First-principles data

| Crystal | Symmetry | System | Method | Remark | Result |
|---|---|---|---|---|---|
| CaYRh4Sn2 | P-6m2 | (11-20) surface, 11.1 Å film | PBEsol | - | N(E) within ~0.2 eV of E$_F$ 0.708 states/eV per atom |
| HfPd$_2$Si$_2$ | I4/mmm | - | WC | - | N(E) within ~0.2 eV of E$_F$ 0.494 states/eV per atom |
| HfTi$_4$C$_5$ (110) surface | I4/mmm | t$_{film}$ = 4.4 Å | r2SCAN | doubtful | N(E) within ~0.2 eV of E$_F$ 0.136 states/eV per atom |
| Hf$_2$S$_3$ | C2/m | - | HSE03 | - | N(E) within ~0.2 eV of E$_F$ 0.361 states/eV per atom |
| Nb$_4$Mo$_3$Cr (110) surface | P4/mmm | t$_{film}$ = 6.7 Å | r2SCAN | doubtful | N(E) within ~0.2 eV of E$_F$ 0.971 states/eV per atom; spin polarization near E$_F$ 6.93 % |
| ZrCuGeAs (100) surface | P4/nmm | t$_{film}$ = 5.5 Å | LDA | - | N(E) within ~0.2 eV of E$_F$ 0.746 states/eV per atom |
| RuCu$_5$ (100) surface | C2/m | t$_{film}$ = 3.8 Å | PBEsol | - | N(E) within ~0.2 eV of E$_F$ 0.864 states/eV per atom |
| Ti$_2$Au$_3$ (100) surface | P4/nmm | t$_{film}$ = 11.8 Å | r2SCAN | - | N(E) within ~0.2 eV of E$_F$ 0.642 states/eV per atom; spin polarization near E$_F$ 9.29 %; maximum atom-resolved spin moment 1.243 μB |
| WCoNi$_2$Si$_5$ (11$\bar{2}$0) surface | P3m1 | t$_{film}$ = 7.5 Å | EV93 | - | N(E) within ~0.2 eV of E$_F$ 0.478 states/eV per atom |
| ZrAl$_2$Si (100) surface | I4/mmm | t$_{film}$ = 3.8 Å | PBEsol | - | N(E) within ~0.2 eV of E$_F$ 0.962 states/eV per atom |
| Hf3Mn2Pd | P4/mmm | (101) surface, 9.0 Å film | AM05 | - | N(E) within ~0.2 eV of E$_F$ 0.841 states/eV per atom; spin polarization near E$_F$ -18.69 %; maximum atom-resolved spin moment 4.035 μB |
| Ag$_3$Cu | P4/nmm | - | PBEsol | - | N(E) within ~0.2 eV of E$_F$ 0.281 states/eV per atom |
| Nb6WRh | I4/mmm | - | HSE12 | - | N(E) within ~0.2 eV of E$_F$ 0.456 states/eV per atom |
| Mg5Pt6In | Immm | (001) surface, 18.8 Å film | r2SCAN+rVV10 | - | N(E) within ~0.2 eV of E$_F$ 0.305 states/eV per atom |
| LaCoIrGe$_2$ (100) surface | I$\bar{4}$m2 | t$_{film}$ = 8.2 Å | r2SCAN+rVV10 | - | N(E) within ~0.2 eV of E$_F$ 0.541 states/eV per atom |
| MnRh$_2$Ga (110) surface | Fm$\bar{3}$m | t$_{film}$ = 10.6 Å | N12 | - | N(E) within ~0.2 eV of E$_F$ 0.820 states/eV per atom; spin polarization near E$_F$ 43.88 %; maximum atom-resolved spin moment 3.692 μB |
| Rh8Cu | I4/mmm | - | PBEsol | - | N(E) within ~0.2 eV of E$_F$ 1.639 states/eV per atom |
| WRh$_2$Co (010) surface | Ama2 | t$_{film}$ = 9.2 Å | r2SCAN | - | N(E) within ~0.2 eV of E$_F$ 0.796 states/eV per atom; spin polarization near E$_F$ -26.44 % |
| Pd$_6$SiSb$_2$ (10$\bar{1}$0) surface | P$\bar{6}$2m | t$_{film}$ = 6.0 Å | HSE06 | - | N(E) within ~0.2 eV of E$_F$ 0.426 states/eV per atom |
| Mn$_3$Co$_7$ (101) surface | P4/mmm | t$_{film}$ = 9.6 Å | HSE06 | not the ground state; doubtful | N(E) within ~0.2 eV of E$_F$ 0.298 states/eV per atom; spin polarization near E$_F$ -18.75 % |
| Nb$_6$MoRu (100) surface | I4/mmm | t$_{film}$ = 4.5 Å | PBEsol | - | N(E) within ~0.2 eV of E$_F$ 1.217 states/eV per atom |
| Hf$_6$MoAl (100) surface | I4/mmm | t$_{film}$ = 11.3 Å | r2SCAN | - | N(E) within ~0.2 eV of E$_F$ 0.843 states/eV per atom |
| Hf4VC5 | - | (001) film, about 11 Å thick ({100} on the underlying cubic axes), with Ge for the outermost C | rev-vdW-DF2 | - | N(E) within ~0.2 eV of E$_F$ 0.539 states/eV per atom |
| Au$_2$Zn$_2$In (100) surface | I4/mmm | t$_{film}$ = 9.2 Å | r2SCAN+D3(BJ)+SOC | - | N(E) within ~0.2 eV of E$_F$ 0.330 states/eV per atom |